First-principles data

At the r2SCAN level, CoRh2Ir [I4/mmm] shows a plasma frequency of 4.06 eV, a rms Fermi velocity of 3.14 ×10⁵ m/s, a resistivity times mean free path of 10.3 ×10⁻¹⁶ Ω m², a lowest plasma frequency of 3.90 eV, a highest plasma frequency of 4.14 eV and a resistivity times mean free path along best axis of 9.96 ×10⁻¹⁶ Ω m². According to r2SCAN, La3RhAg [Pnma] has a plasma frequency of 2.18 eV, a rms Fermi velocity of 2.36 ×10⁵ m/s, a resistivity times mean free path of 26.5 ×10⁻¹⁶ Ω m², a lowest plasma frequency of 1.75 eV, a highest plasma frequency of 2.61 eV and a resistivity times mean free path along best axis of 19.5 ×10⁻¹⁶ Ω m². At the r2SCAN level, LaAg6Al2 [P4/mmm] shows a plasma frequency of 4.79 eV, a rms Fermi velocity of 6.63 ×10⁵ m/s, a resistivity times mean free path of 15.2 ×10⁻¹⁶ Ω m², a lowest plasma frequency of 4.71 eV, a highest plasma frequency of 4.94 eV and a resistivity times mean free path along best axis of 14.2 ×10⁻¹⁶ Ω m². At the r2SCAN level, ordered Ba0.5Ca0.5Zn [P4/mmm] shows a plasma frequency of 4.54 eV, a rms Fermi velocity of 5.57 ×10⁵ m/s, a resistivity times mean free path of 14.6 ×10⁻¹⁶ Ω m², a lowest plasma frequency of 4.22 eV, a highest plasma frequency of 4.70 eV and a resistivity times mean free path along best axis of 13.5 ×10⁻¹⁶ Ω m². According to r2SCAN, ZnGe14Si17 [Pm] has a plasma frequency of 1.56 eV, a rms Fermi velocity of 3.92 ×10⁵ m/s, a resistivity times mean free path of 86.6 ×10⁻¹⁶ Ω m², a lowest plasma frequency of 0.45 eV, a highest plasma frequency of 2.26 eV and a resistivity times mean free path along best axis of 45.9 ×10⁻¹⁶ Ω m². At the r2SCAN level, Ca2Ag3Au [Cm] shows a plasma frequency of 4.88 eV, a rms Fermi velocity of 7.86 ×10⁵ m/s, a resistivity times mean free path of 17.0 ×10⁻¹⁶ Ω m², a lowest plasma frequency of 4.31 eV, a highest plasma frequency of 5.49 eV and a resistivity times mean free path along best axis of 13.4 ×10⁻¹⁶ Ω m². At the r2SCAN level, Pd6CuZn3 [P21/m] shows a plasma frequency of 4.31 eV, a rms Fermi velocity of 7.08 ×10⁵ m/s, a resistivity times mean free path of 19.8 ×10⁻¹⁶ Ω m², a lowest plasma frequency of 3.91 eV, a highest plasma frequency of 4.70 eV and a resistivity times mean free path along best axis of 17.0 ×10⁻¹⁶ Ω m². At the r2SCAN level, Y2Ni4CuSb3 [P-4m2] shows a plasma frequency of 3.63 eV, a rms Fermi velocity of 4.24 ×10⁵ m/s, a resistivity times mean free path of 17.0 ×10⁻¹⁶ Ω m², a lowest plasma frequency of 2.58 eV, a highest plasma frequency of 4.05 eV and a resistivity times mean free path along best axis of 13.6 ×10⁻¹⁶ Ω m². According to r2SCAN, Ti3V3Sb2 [R32] has a plasma frequency of 1.76 eV, a rms Fermi velocity of 1.36 ×10⁵ m/s, a resistivity times mean free path of 24.2 ×10⁻¹⁶ Ω m², a lowest plasma frequency of 1.72 eV, a highest plasma frequency of 1.84 eV and a resistivity times mean free path along best axis of 22.1 ×10⁻¹⁶ Ω m². According to r2SCAN, Rh4CuGa3 [Pmmm] has a plasma frequency of 4.28 eV, a rms Fermi velocity of 4.59 ×10⁵ m/s, a resistivity times mean free path of 13.7 ×10⁻¹⁶ Ω m², a lowest plasma frequency of 4.12 eV, a highest plasma frequency of 4.58 eV and a resistivity times mean free path along best axis of 11.6 ×10⁻¹⁶ Ω m². At the r2SCAN+rVV10 level, LaZrSb3 [Pbcm] shows a plasma frequency of 3.20 eV, a rms Fermi velocity of 5.18 ×10⁵ m/s, a resistivity times mean free path of 29.6 ×10⁻¹⁶ Ω m², a lowest plasma frequency of 1.13 eV, a highest plasma frequency of 3.89 eV and a resistivity times mean free path along best axis of 21.2 ×10⁻¹⁶ Ω m². At the r2SCAN level, CeScSi-type GdTiGe shows a plasma frequency of 2.52 eV, a rms Fermi velocity of 3.99 ×10⁵ m/s, a resistivity times mean free path of 32.9 ×10⁻¹⁶ Ω m², a lowest plasma frequency of 1.71 eV, a highest plasma frequency of 2.84 eV and a resistivity times mean free path along best axis of 25.9 ×10⁻¹⁶ Ω m². According to r2SCAN, MnRhIrGa [F-43m] has a plasma frequency of 4.26 eV, a rms Fermi velocity of 4.62 ×10⁵ m/s and a resistivity times mean free path of 13.1 ×10⁻¹⁶ Ω m². At the r2SCAN level, Cr5FeRh6 [Immm] shows a plasma frequency of 3.83 eV, a rms Fermi velocity of 2.73 ×10⁵ m/s, a resistivity times mean free path of 10.4 ×10⁻¹⁶ Ω m², a lowest plasma frequency of 3.69 eV, a highest plasma frequency of 4.01 eV and a resistivity times mean free path along best axis of 9.20 ×10⁻¹⁶ Ω m². At the r2SCAN level, PdAu8In2 [C2/m] shows a plasma frequency of 6.96 eV, a rms Fermi velocity of 10.5 ×10⁵ m/s, a resistivity times mean free path of 11.1 ×10⁻¹⁶ Ω m², a lowest plasma frequency of 6.33 eV, a highest plasma frequency of 7.57 eV and a resistivity times mean free path along best axis of 9.54 ×10⁻¹⁶ Ω m². At the r2SCAN level, Mn5Al2SiB2 [P4/mbm] shows a plasma frequency of 2.70 eV, a rms Fermi velocity of 2.71 ×10⁵ m/s, a resistivity times mean free path of 20.2 ×10⁻¹⁶ Ω m², a lowest plasma frequency of 2.35 eV, a highest plasma frequency of 3.30 eV and a resistivity times mean free path along best axis of 15.0 ×10⁻¹⁶ Ω m².